Q: What does transition-state theory on optB88-vdW//r²SCAN+rVV10 (no better than guessing on published processes) give for the initial uptake of tetrakis(dimethylamido)molybdenum with no inhibitor on Cu2O(100) with 5.6 bridging OH per nm² (a model of copper's native oxide) versus amorphous SiO2 with 4.1 OH per nm² (precursor at 10 Pa) (remark: r2SCAN+rVV10 missed its lab check on sticking probabilities; first steps on ideal surfaces, not a film's selectivity; one patch of a glass that a learned potential made; the slab has a lower form; this approach missed its lab check on selectivity; uptake on SiO2 may be too high)?
A: The log10 of the uptake rate ratio, surface-oxidized Cu versus SiO2, 150 °C is 0.0, the log10 of the uptake rate ratio, surface-oxidized Cu versus SiO2, 250 °C is -0.8 and the log10 of the uptake rate ratio, surface-oxidized Cu versus SiO2, 350 °C is -1.7.